First-principles data

1T-HfS2 (monolayer, free-standing), defect: V_Hf by HSE06 -> charge state with the lowest formation energy at midgap E_F 0.00 e, maximum stable defect charge q_max 2 e, most negative stable charge state -2 e
Pt on Te's site in free-standing monolayer 2H-MoTe2 by HSE06 -> charge state with the lowest formation energy at midgap E_F 0.00 e, maximum stable defect charge q_max 0.00 e, most negative stable charge state -1 e
palladium atom replacing platinum in a free-standing 1T-PtSe2 monolayer by r2SCAN+rVV10 -> charge state with the lowest formation energy at midgap E_F 0.00 e
adatom of Se on free-standing pentagonal monolayer PdSe2 by r2SCAN+rVV10 -> charge state with the lowest formation energy at midgap E_F 0.00 e
an adatom of O on free-standing monolayer TiS3 by r2SCAN+rVV10 (remark: a further charge may be stable) -> charge state with the lowest formation energy at midgap E_F 0.00 e
Cl_Te point defect in suspended monolayer GaTe by dielectric-dependent range-separated hybrid r2SCAN -> charge state with the lowest formation energy at midgap E_F 1 e, maximum stable defect charge q_max 1 e, most negative stable charge state -1 e
adatom of S on the S face on free-standing monolayer MoSSe (Janus 2H) by dielectric-dependent range-separated hybrid r2SCAN (remark: a charge is only barely stable) -> charge state with the lowest formation energy at midgap E_F 0.00 e, maximum stable defect charge q_max 1 e, most negative stable charge state 0.00 e
Ti adatom on free-standing monolayer h-BN by rev-vdW-DF2 -> charge state with the lowest formation energy at midgap E_F 0.00 e
Sn_In point defect in suspended monolayer InSe by rev-vdW-DF2 -> charge state with the lowest formation energy at midgap E_F 1 e
N on Se's site in free-standing monolayer SnSe (puckered) by rev-vdW-DF2 -> charge state with the lowest formation energy at midgap E_F -1 e
C_Se point defect in suspended monolayer 2H-MoSe2 by dielectric-dependent range-separated hybrid r2SCAN (remark: a charge is only barely stable) -> charge state with the lowest formation energy at midgap E_F 0.00 e, maximum stable defect charge q_max 1 e, most negative stable charge state -1 e
intralayer Cr interstitial in free-standing monolayer 2H-MoS2 by dielectric-dependent range-separated hybrid r2SCAN -> charge state with the lowest formation energy at midgap E_F 0.00 e, maximum stable defect charge q_max 1 e, most negative stable charge state -1 e
vanadium on S's site in free-standing monolayer 2H-WS2 by HSE06 -> charge state with the lowest formation energy at midgap E_F 0.00 e, maximum stable defect charge q_max 1 e, most negative stable charge state -1 e
Sb adatom on free-standing monolayer 2H-WSe2 by HSE06 -> charge state with the lowest formation energy at midgap E_F 0.00 e, maximum stable defect charge q_max 1 e, most negative stable charge state 0.00 e
free-standing single layer of 2H-WTe2 with one Te atom removed by r2SCAN+rVV10 -> charge state with the lowest formation energy at midgap E_F 0.00 e
free-standing GaS monolayer with an Cl adatom by dielectric-dependent range-separated hybrid r2SCAN -> charge state with the lowest formation energy at midgap E_F 0.00 e, maximum stable defect charge q_max 1 e, most negative stable charge state -1 e